First-principles data

Calculations on an O atom (bonded to 1 In and 3 Zn; 2.69 Å from the defect) at an O vacancy holding two H (charge +2; as one H on metal and a hydroxyl; the missing O was bonded to 2 In, 1 Ga and 1 Zn; nearest metals Ga at 1.7 Å, Zn at 2.2 Å, In at 2.3 Å, In at 2.3 Å and In at 3.7 Å) in amorphous InGaZnO4 cooled from the melt at 270 K/ps with r2SCAN (remark: not checked against measurements; a learned potential made the glass; without the cell's charged background, about 0.2 eV higher per unit of positive charge; with the core hole its sign may differ) yield an initial-state O 1s binding energy relative to the average for oxygen in the defect-free film of 0.85 eV and an O 1s BE shift (initial state only, same atom, defective minus pristine) of 0.58 eV.
Calculations on gaseous GaFBr2 (name: dibromofluorogallium) with ωB97M-V//ωB97X-D3(BJ) yield a Br(4p) character of the hole left by vertical ionisation of 99 % and a root-mean-square (RMS) radius of the orbital from which the electron is removed in vertical ionization of 2.3 Å.
Calculations on CH2CNCH2* → CH2CN* + CH2* on Cu(111) with rev-vdW-DF2 (remark: this method missed its lab check) yield a forward barrier Ea,fwd, referenced to the adsorbed reactant of 1.44 eV.
Calculations on atomic O adsorbed on Ru(0001), with a quarter layer of O in hcp hollows (2×2) (coverage 0.99 per nm²) with vdW-DF2 (remark: not checked against measurements; a bond of the surface opens) yield an E_ads (negative for stable adsorption) of -4.99 eV and an adsorption energy E_ads, with ½ E(O2) as the adsorbate reference of -2.29 eV.